First-principles data

Q: What does r2SCAN with HSE06 band edges give for a silicon-for-aluminum substitution in quartz-type aluminium arsenate (in the growth limit that most favours this defect)?
A: The defect formation energy E^f for a mid-gap Fermi level is 0.44 eV.

Task: estimate the r2SCAN with HSE06 band edges result for a nitrogen-for-oxygen substitution in ZrCuSiAs-type LaZnAsO (in the growth limit that most favours this defect).
Answer: defect formation energy E^f for a mid-gap Fermi level 0.67 eV

Task: estimate the r2SCAN with HSE06 band edges result for Si on V's site in Sr2BiV3O11 in P-1 (site 2i at 0.37 0.58 0.24, in the growth that favours it most) (remark: further charges may be stable).
Answer: defect formation energy E^f for a mid-gap Fermi level 0.65 eV

Q: What does r2SCAN with HSE06 band edges give for a terbium-for-hafnium substitution in Hf3GeO8 in I-42m (2a site (0, 0, 0), most favorable growth conditions for the defect)?
A: The defect formation energy E^f for a mid-gap Fermi level is -0.57 eV.

Task: estimate the r2SCAN with HSE06 band edges result for La on Ba's site in Ba2MgSi2O7 in C2/c (in the growth that favours it most) (remark: further charges may be stable).
Answer: defect formation energy E^f for a mid-gap Fermi level -0.57 eV

Task: estimate the r2SCAN with HSE06 band edges result for Mn on Zn's site in Ba2ZnSi2O7 in C2/c (in the growth that favours it most) (remark: further charges may be stable).
Answer: defect formation energy E^f for a mid-gap Fermi level 0.08 eV

Q: What does r2SCAN with HSE06 band edges give for a magnesium-for-scandium substitution in SrSc2(SeO3)4 in P-1 (1b site (0, 0, 0.5), under growth conditions most favorable to the defect) (remark: further charges may be stable)?
A: The defect formation energy E^f for a mid-gap Fermi level is -0.43 eV.

Task: estimate the r2SCAN with HSE06 band edges result for barium on the indium site in BaIn2O4 in P21/c (site 4e, (x, y, z) = (0.44, 0.25, 0.45), μ limit with the lowest defect E_form).
Answer: defect formation energy E^f for a mid-gap Fermi level 1.61 eV